Simulation summary

We ran r2SCAN meta-GGA on interfacial silicon impurity on germanium lattice sites, TiGe2(010) on Ge(001) (1.24 x 10^14 cm^-2) (remark: the Fermi level reaches a band edge; an idealized interface; this method failed its lab check) and found that its electron barrier change due to interface doping, ΦBn(doped) − ΦBn(clean) is 0.00 eV.
When P63/mmc Pt2Si3(10-10) on Fm-3m AgBr(100) is calculated with r2SCAN+rVV10 with HSE06 band edges (remark: this method failed a lab check: a barrier's change between two metals on one substrate), the Schottky barrier Φn is 1.36 eV and the Schottky barrier Φp is 0.59 eV.